triclinic Ca7Mg2SN5 (P1) (closely spaced dopants) was studied in r2SCAN+D3(BJ) (remark: doubtful: the reference from which the result counts may be unsound), where its defect–defect interaction energy (negative if attractive) equals 0.841 eV.
Zn substituting for Cd in Rb2MgCdF6 (P4/mmm) (1 in 4) was studied in r2SCAN+D3(BJ)-ATM, where its theoretical largest energy gap near the Fermi level equals 5.451 eV and its theoretical HOMO-LUMO energy gap ΔEHL equals 5.451 eV.
triclinic Y3CuSnSeS6 (P1) (closely spaced dopants) was studied in OFR2 (remark: doubtful: it includes the strain energy of another functional's geometry), where its defect–defect interaction energy (negative if attractive) equals -0.160 eV.
Within HSEsol, triclinic Cs4IrS3O (P1) (remark: not the ground state) is found to have a largest single-site spin moment (m_max) of 1.201 μB.